DFT results

1. PdNi2InSb [P3m1, trigonal], neutral antisite Ni on the Pd sublattice (Ni_Pd), 30-atom supercell: HSE12s electronic density of states near the Fermi level (within about 0.4 eV) 0.385 states/eV per atom
2. Ta10Ge7 [P-31m, trigonal], Sn replacing Ge (Sn_Ge) (6-fold site), 1 out of 14: DFT (PBEsol) electronic density of states near the Fermi level (within about 0.4 eV) 0.494 states/eV per atom
3. TiTaNb6 [Amm2, orthorhombic], Zr replacing Nb (Zr_Nb) (site 2 of 4), 1 out of 24: hybrid DFT (HSE06) electronic density of states near the Fermi level (within about 0.4 eV) 1.090 states/eV per atom
4. Sc5RuAu4 [P4/mmm]: DFT (PBEsol) electronic density of states near the Fermi level (within about 0.4 eV) 0.720 states/eV per atom, isotropic shear modulus μ (Hill approximation) 40.69 GPa, Young's modulus (Voigt–Reuss–Hill average) 110.0 GPa, C11 170.3 GPa, C12 95.27 GPa, C13 107.8 GPa